Calculated properties

Task: estimate the r2SCAN meta-GGA result for ScNi5B2 in Immm, orthorhombic.
Answer: CIE L* 83, redness (a*) 0.00, b* value 4 and CIELAB chroma C* 4